First-principles data

crystal  space group  method  remark  result
CaTi3O7  Pnma  r2SCAN meta-GGA  -  elastic tensor component C44 46.7 GPa; elastic tensor component C55 28.0 GPa; elastic tensor component C66 34.9 GPa
Rb3K4AgCl8  C2/m  HSE06 hybrid DFT  -  theoretical Eg (with SOC) 4.77 eV
Li2PbTcCl8  P-1  r2SCAN+rVV10  -  theoretical band-gap energy 1.78 eV
RhPt9Ga2  P4/mmm  r2SCAN meta-GGA  metallic, and in good metals electrons carry most of the heat  bulk modulus divided by modulus of rigidity 3.71; longitudinal speed of sound 4.25 km s⁻¹; shear wave velocity 1.89 km s⁻¹; Debye sound velocity vD 2.14 km s⁻¹; Debye temperature (ΘD) 258 K; minimum lattice thermal conductivity κ_min 0.74 W/m·K
Ag3TeBr2Cl6  C2/m  r2SCAN+rVV10  -  Te–Cl nearest-neighbor distance 2.55 Å; Ag–Br nearest-neighbor distance 2.63 Å
EuGe2O5  C2/c  r2SCAN meta-GGA  -  ⟨q_Bader⟩(Eu) 1.72 e; ⟨q_Bader⟩(Ge) 2.46 e; ⟨q_Bader⟩(O) -1.33 e
TlPuCl5  C2/c  HSE06 hybrid DFT  -  theoretical band-gap energy 2.20 eV
RaFe2OS2  Pmmn  r2SCAN meta-GGA  -  splitting between the top valence band and the next same-spin band 0.00 eV
BaCa2LaTe4  P2/m  r2SCAN+rVV10  -  elastic tensor component C44 36.0 GPa; elastic tensor component C55 35.5 GPa; elastic tensor component C66 26.2 GPa; elastic tensor component C15 -14.0 GPa; elastic tensor component C25 14.7 GPa; elastic tensor component C35 0.3 GPa
KAuI4  P21/c  r2SCAN+rVV10  -  electron density-of-states effective mass 0.39 m_0; CB effective density of states at 300 K 6.2e+18 cm⁻³; splitting between the lowest and second-lowest conduction bands 0.46 eV; effective hole mass 2.1 m_0; valence-band density-of-states effective mass 2.6 m_0; effective valence band density of states (300 K) 1.1e+20 cm⁻³
ScMg15  P-6m2  r2SCAN meta-GGA  -  small-sphere absorption in water over the 400–700 nm range 8.8 μm²/μm³; small-sphere absorption in water over the 700–1350 nm range 1.7 μm²/μm³
AlZrSbO6  P4_2nm  r2SCAN meta-GGA  -  Al–O nearest-neighbor distance 1.93 Å; Sb–O nearest-neighbor distance 1.99 Å; Zr–O nearest-neighbor distance 2.08 Å
BaPd4Ag8  I4/mmm  r2SCAN meta-GGA  -  reflectivity for light of wavelength 450 nm 48 %; reflectivity for light of wavelength 550 nm 51 %; reflectivity for light of wavelength 633 nm 57 %; reflectivity for light of wavelength 650 nm 58 %
Y2VRu3  Cmmm  r2SCAN meta-GGA  -  reflectivity for light of wavelength 450 nm 55 %; reflectivity for light of wavelength 550 nm 60 %; reflectivity for light of wavelength 633 nm 63 %; reflectivity for light of wavelength 650 nm 64 %
Sr2CaRhO6  P2_1/c  r2SCAN meta-GGA  -  hole effective mass at 10° from the normal to the bc plane 5.5 m_0; hole effective mass along the b axis 5.7 m_0; effective mass of holes at 10° to the c-axis 9.7 m_0
CaBiGaB2O7  Cmm2  r2SCAN meta-GGA  -  electron effective mass along [001] 0.79 m_0; me* along a 0.82 m_0; electron m* (∥ b) 1.6 m_0